AgAuSnSe4 in Imma | r²SCAN+rVV10 | plasma frequency 2.32 eV | RMS Fermi velocity 4.46 ×10⁵ m/s | ρλ 42.1 ×10⁻¹⁶ Ω m² | minimum unscreened plasma frequency 2.00 eV | largest principal value of ω<sub>p</sub> 2.71 eV | best-axis ρλ 31.1 ×10⁻¹⁶ Ω m²
V<sub>4</sub>W<sub>5</sub>Mo<sub>2</sub> in C2/m | DFT-r2SCAN | imaginary part of the interband dielectric function at 3 eV 21 | imaginary part of the interband dielectric function at 5 eV 20
Sc5Al2Bi in I4/mcm | DFT-r2SCAN | absorption cross section per unit volume of a small sphere in water from 400 to 700 nm 19 μm²/μm³ | absorption cross section per unit volume of a small sphere in water from 700 to 1350 nm 5.6 μm²/μm³
C8H20Ga2O2 in P-1 | r²SCAN+rVV10 | C 2p electron count per atom (filled states) 3.3 | carbon 2p band centre (filled states only, valence band top at zero) -3.55 eV | O 2p electron count per atom (filled states) 4.5 | oxygen 2p band centre (filled states only, valence band top at zero) -3.94 eV